Calculated properties

## HfZr3Au6In6 (space group Fmm2), neutral zirconium self-interstitial, supercell of 32 atoms
revPBE results
density of states within about 0.4 eV of the Fermi level: 0.577 states/eV per atom

## LaFeSi (space group P4/nmm), neutral iron vacancy, supercell of 24 atoms
PBEsol results
density of states within about 0.4 eV of the Fermi level: 0.903 states/eV per atom